When a neutral Sc vacancy defect (site 1 of 2) in InSc₅Y₂N₈ (No. 123) (supercell size: 32 atoms, reference: pure elements) is calculated with optB86b-vdW (remark: doubtful: it includes the strain energy of another functional's geometry), the E_f is 8.83 eV.
We ran PBEsol+DMFT on the (1 0 0) NbTa₂Si₂ surface (No. 127) (6.7 Å thick) and found that its largest long-lived d-shell local moment in the paramagnetic state is 0.125 μ_B, its maximum short-time (τ = 0) d-shell moment is 1.736 μ_B and its quasiparticle mass enhancement is 1.035.